Simulation summary

With r²SCAN, we obtain for cubic ZrNi$_4$Sb (space group F$\bar{4}$3m, No. 216) a density of 9.12 g/cm³, a cohesive energy of 4.80 eV/atom and a states at Fermi level of 0.18 per eV per atom.
With r²SCAN, we obtain for triclinic PdCrF$_6$ (space group P$\bar{1}$, No. 2) a formation energy of -2.26 eV/atom.